DFT results

Ca5Ir6O18 (calcium iridium oxide) [Im-3, #204]; r²SCAN; plasmonic quality −ε1/ε2 at 633 nm: 0.00; reflectance at 633 nm: 20 %; mean ε2 of the transitions between bands from 800 to 2500 nm: 8.3; mean absorption of a small sphere in water from 700 to 1350 nm: 8.1 μm² per μm³; mean absorption of a small sphere in water from 400 to 700 nm: 9.5 μm² per μm³
TiW2Si6 (titanium tungsten silicide) [C222, #21]; r²SCAN; bulk modulus: 206 GPa